- TiRuO3 (P21/m), (010) surface, 11.0 Å film: HSE06 VBM depth below vacuum 4.76 eV
- BaVAsO6 (P312), (11-20) surface plane, thickness t = 10.0 Å: r²SCAN (remark: doubtful: the cell isn't fully relaxed) VBM depth below vacuum 7.67 eV